Computed values

When Fe on Ga's site next to interstitial H in wurtzite GaN in P63mc (charge 0, spin 2, about Cs symmetry, nucleus: Ga with 4 N at 1.92 to 1.96 Å, 3.25 Å from the atom with the most spin, mean of 2 alike) is calculated with hybrid DFT (HSE06), the ⁶⁹Ga quadrupole coupling constant is -5.43 MHz, the EFG asymmetry parameter η is 0.45, the N↑ − N↓ in the atom's Voronoi cell is 0.010 electrons, the atomic s spin population ρs (PAW sphere) is 0.003 electrons, the site-projected net spin of p character (PAW sphere) is 0.005 electrons and the integrated d spin density inside the atomic PAW sphere is 0.003 electrons.